First-principles data

Compound & Symmetry & Method & Result \\
\hline
GaNO$_2$Zn$_2$ & P6$_3$mc & DFT-r2SCAN & volume 11.6 Å³ per atom \\
In$_3$Mg$_9$Sr & C2/m & DFT-r2SCAN & net magnetic moment 0.00 μB per atom \\